{"compound": "CH2C(O)CHC(CH)O(a) → CH2C(O)CHC(C)O(a) + H(a) on the Ru(10-11) facet", "method": "rev-vdW-DF2", "stretched C-H bond length in the TS geometry (bond breaking) [Å]": 1.53, "ν‡ (magnitude of the imaginary frequency, fixed slab) [cm⁻¹]": 774, "Bader charge on the adsorbate in the transition state (net) [e]": -1.38, "ΔZPE‡ (forward) [eV]": -0.11}